- PtIn2Se5 [I41/amd]: r2SCAN+rVV10 ΔE$_{f}$ -0.56 eV atom⁻¹